Computed values

YInN$_2$ (R-3m)
functional: r2SCAN+rVV10
magnetic moment: 0.00 Bohr magnetons per atom